Computed values

We ran HSE06-D3(BJ)//r2SCAN+rVV10 on an inhibitor layer of butanethiol (bound by BuSH + OH* → C4H9S* + H2O) on GaN(0001) with 3/4 ML OH and 1/4 ML H2O on the top-layer Ga atoms (slab cell with a surface area of 1.05 nm²) (remark: r2SCAN+rVV10 missed its lab check on layers' densities and losses; another form might fill its gaps; the slab has a lower form; this layer may not form) and found that its saturation density of molecules, until sites are exhausted or further molecules bind over 0.6 eV more weakly than the first is 2.9 molecules per nm².
We ran optB88-vdW//r2SCAN+rVV10 on an inhibitor layer of pinacolborane (bound by HBpin → BC6H12O2* + ½ H2) on pristine W(110) (slab cell with a surface area of 1.48 nm²) (remark: r2SCAN+rVV10 missed its lab check on layers' densities and losses) and found that its saturation density of molecules, until sites are exhausted or further molecules bind over 1.6 eV more weakly than the first is 2.7 molecules per nm².